Simulation summary

Formula & Symmetry & Functional & Result \\
\hline
BaSr$_{2}$Al$_{2}$MoO$_{9}$ & P-3m1 & r2SCAN+D3(BJ)-ATM & volume per atom 12 Å^3/atom \\
Y$_{3}$GaAl$_{2}$N$_{6}$ & P3m1 & DFT-PBEsol & Hill shear modulus 41.13 GPa; Hill-averaged Young's modulus 112.2 GPa; elastic modulus C$_{11}$ 200.1 GPa; elastic modulus C$_{12}$ 90.74 GPa; elastic modulus C$_{13}$ 109.8 GPa \\